Relaxed structures from a DFT study of these cases:
- Al on Zn's site with added H near the interface of amorphous HfO2 on amorphous InGaZn4O7
- Al on Zn's site near the interface of amorphous HfO2 on amorphous InGaZn4O7

They can include metastable forms and reference structures, such as a clean host or a free molecule. Learned potentials proposed many of the starting structures, and made any amorphous part.

A periodic cell (AlGa11Hf40In11O157Zn43, charge +1), relaxed in r2SCAN:
263
Lattice="11 0 0 0 11 0 0 0 26.5684" pbc="T T T"
O 4.379 8.608 0.124
O 10.942 7.113 0.55
O 2.944 6.467 0.647
In 1.487 2.507 0.849
O 6.763 8.969 0.915
O 9.711 9.493 0.879
Zn 7.333 7.111 1.119
Zn 0.15 10.784 1.058
O 6.171 5.55 1.317
Zn 5.896 1.794 1.434
Zn 2.854 8.364 1.437
O 1.289 4.471 1.473
O 1.856 9.962 1.484
O 5.166 10.978 1.527
In 7.983 10.512 1.583
O 10.864 1.572 2.023
Zn 4.418 6.014 1.961
Zn 3.322 0.051 2.159
Zn 10.169 7.926 2.179
O 7.8 1.442 2.312
O 2.632 1.856 2.481
Zn 5.535 9.146 2.512
O 5.404 3.243 2.587
O 8.905 4.126 2.67
Zn 6.93 4.367 2.693
Ga 9.303 2.361 2.767
O 8.425 7.255 2.785
O 4.235 7.803 2.862
Zn 1.472 5.173 3.219
O 3.452 5.424 3.611
O 7.05 9.954 3.58
Zn 0.988 1.842 3.718
In 3.74 3.216 3.741
O 0.119 6.51 3.651
O 10.262 9.172 3.911
O 4.001 10.577 4.012
In 9.056 5.705 4.117
Zn 5.8 0.244 4.379
O 1.724 3.526 4.445
Zn 8.21 8.674 4.434
O 9.965 1.881 4.51
O 7.102 4.881 4.621
Ga 3.636 7.058 4.585
O 2.199 8.352 4.583
Zn 10.145 10.943 4.703
Ga 0.41 7.957 4.768
O 5.039 2.064 5.034
O 1.278 0.297 5.094
Ga 2.748 10.033 5.17
Zn 6.376 3.366 5.47
O 8.281 7.197 5.674
O 5.059 7.388 5.704
Zn 1.06 4.684 5.923
O 10.062 4.959 5.861
Zn 9.574 3.066 6.099
Zn 6.536 6.147 6.081
O 8.91 10.413 6.103
O 2.383 6.088 6.285
O 6.024 10.851 6.387
Ga 1.193 1.344 6.646
O 0.099 7.942 6.578
O 7.78 2.429 6.739
Zn 5.385 8.989 6.735
Zn 4.688 1.306 6.766
Ga 7.702 0.512 6.938
O 0.466 2.986 6.935
O 5.38 4.518 6.885
O 3.313 9.497 6.885
In 9.484 6.567 7.316
Zn 10.191 9.569 7.346
O 2.869 1.139 7.4
Zn 3.73 5.3 7.469
Zn 2.012 7.66 7.542
O 0.145 0.271 7.729
O 7.665 5.519 7.993
O 6.372 8.347 8.347
In 6.624 3.648 8.411
O 5.255 2.028 8.501
Ga 2.685 10.464 8.462
Zn 0.66 3.884 8.72
O 10.703 5.57 8.731
O 7.735 0.273 8.753
O 3.535 6.895 8.846
O 9.413 8.398 8.752
O 2.624 4.152 8.892
O 1.52 9.064 8.863
Zn 3.34 2.363 9.197
Zn 4.656 8.368 9.435
Ga 0.268 0.925 9.457
Zn 5.785 0.549 9.598
In 6.754 6.466 9.601
O 4.23 10.262 9.585
O 2.074 0.783 9.832
O 10.687 2.595 9.819
In 7.721 9.351 9.806
O 5.385 4.89 10.045
In 10.955 8.936 10.265
O 7.405 3.096 10.417
In 3.335 5.508 10.439
O 10.146 10.881 10.425
Zn 8.31 1.324 10.458
Ga 10.29 5.919 10.459
O 8.446 6.139 10.902
O 6.066 7.998 10.859
O 4.086 2.118 11.041
O 0.544 7.118 11.072
O 6.911 10.986 11.092
Zn 5.605 3.341 11.356
In 3.379 -0.001 11.51
O 8.959 8.877 11.511
Zn 8.424 4.274 11.619
O 10.428 4.557 11.722
Zn 10.757 2.622 11.773
O 1.626 9.829 11.928
O 2.312 4.611 12.076
O 3.718 6.9 12.11
Zn 2.103 7.985 12.094
O 9.115 1.524 12.344
Zn 9.513 10.573 12.311
Zn 2.741 2.663 12.383
Zn 8.303 7.409 12.551
Ga 5.189 7.954 12.57
O 4.745 9.749 12.601
Zn 6.427 10.78 12.947
O 1.018 1.829 12.964
Zn 0.661 5.416 13.012
O 5.165 4.011 13.159
O 6.571 7.034 13.424
O 3.709 0.947 13.454
O 8.205 4.101 13.547
Zn 3.528 5.103 13.615
O 1.309 7.235 13.713
Zn 1.125 10.874 13.673
O 6.547 1.62 13.788
Ga 8.281 2.26 13.877
O 10.303 9.712 13.931
Zn 6.497 5.087 13.97
O 9.601 6.803 13.958
Al 10.821 8.023 14.337
O 7.217 9.593 14.292
O 2.948 3.21 14.378
O 10.961 4.309 14.594
Zn 4.109 10.278 14.585
Hf 4.807 2.244 14.671
O 4.535 8.2 14.71
O 2.215 9.734 14.882
Hf 1.136 2.705 14.982
O 9.327 1.492 15.188
Hf 9.281 5.235 15.33
O 3.054 5.765 15.402
Hf 2.626 7.739 15.394
Hf 8.774 10.299 15.433
Hf 6.535 7.85 15.544
O 0.973 0.85 15.564
O 7.276 5.895 15.601
O 4.771 0.694 16.01
O 5.085 3.787 16.018
O 0.538 7.917 15.977
O 8.198 3.739 16.198
O 8.48 8.352 16.161
O 7.552 0.426 16.575
O 10.276 9.99 16.708
O 1.827 3.317 16.8
Hf 1.331 10.297 16.867
O 5.362 6.57 16.995
O 5.861 9.1 17.017
Hf 3.368 4.654 17.118
O 9.801 6.004 17.078
O 2.874 8.727 17.145
Hf 8.73 2.067 17.231
Hf 6.592 4.71 17.365
Hf 10.153 7.982 17.533
Hf 5.824 0.074 17.674
O 10.235 3.507 18.038
O 1.932 0.716 18.073
Hf 4.462 7.915 18.194
O 10.134 1.026 18.325
O 7.229 2.858 18.312
O 2.958 6.241 18.319
Hf 0.883 2.318 18.528
O 4.872 4.279 18.482
O 0.517 9.248 18.609
O 7.676 5.81 18.706
O 8.8 8.656 18.94
O 7.441 0.282 19.037
O 4.667 9.895 18.953
O 5.074 1.506 19.204
O 2.286 3.819 19.207
Hf 9.555 5.11 19.174
O 0.172 6.709 19.202
Hf 9.291 10.624 19.598
O 5.618 7.424 19.828
Hf 4.167 3.256 20.086
Hf 1.785 5.67 20.091
Hf 7.175 2.01 20.329
Hf 7.647 7.698 20.308
O 8.63 3.63 20.367
Hf 1.107 8.856 20.437
O 0.597 2.018 20.52
Hf 4.35 0 20.562
O 2.709 7.567 20.63
O 2.385 10.379 20.602
O 10.912 4.668 20.755
O 8.939 1.131 20.87
O 8.934 6.389 20.941
O 10.837 10.369 21.032
O 5.874 3.441 21.106
O 3.328 1.707 21.182
O 3.524 4.986 21.2
O 8.311 9.524 21.285
O 6.137 0.543 21.451
Hf 9.974 2.756 21.587
Hf 4.67 7.373 21.679
Hf 1.57 0.792 21.872
O 4.7 9.446 21.871
O 10.936 7.968 22.038
O 6.689 7.981 22.165
O 1.374 5.917 22.317
Hf 10.173 5.904 22.486
O 5.716 5.885 22.64
O 7.829 2.554 22.67
Hf 6.577 10.039 22.718
O 1.675 3.179 22.918
Hf 9.889 9.873 22.863
O 10.811 1.148 22.966
Hf 6.504 4.073 22.989
O 1.554 9.715 22.989
Hf 2.886 4.623 23.139
O 10.267 3.949 23.222
O 3.551 7.317 23.363
O 8.244 5.489 23.453
Hf 1.516 7.692 23.459
O 4.583 3.474 23.627
O 8.27 10.89 23.555
O 2.39 0.961 23.784
O 8.829 8.265 23.776
Hf 7.09 7.085 24.107
O 5.705 0.6 24.242
Hf 0.484 2.471 24.517
O 10.934 6.724 24.473
O 6.046 8.901 24.502
Hf 7.731 1.502 24.658
O 2.426 5.679 24.835
O 10.749 9.694 24.76
Hf 4.052 1.875 24.867
Zn 9.098 4.154 24.917
O 7.149 3.572 24.981
Hf 1.821 10.426 25.005
O 9.512 2.098 25.131
O 5.582 6.111 25.252
O 2.119 8.41 25.279
Hf 3.891 7.155 25.464
O 2.363 2.929 25.558
O 10.947 4.118 25.746
Hf 9.835 8.102 25.651
O 3.641 0.026 25.79
O 8.171 7.01 25.915
O 0.806 0.886 26.05
Hf 5.542 10.181 26.074
O 7.27 0.389 26.319
Zn 5.887 4.4 26.282
O 5.075 2.609 26.398
Hf 1.078 5.638 26.408
